First-principles data

According to GGA-PBEsol, a neutral Ga vacancy (site 1 of 3) in In3Ga3Al2Sb8 (space group Cm) (48-atom cell) has a calculated ε(lowest unoccupied) − ε(highest occupied) of 0.000 eV.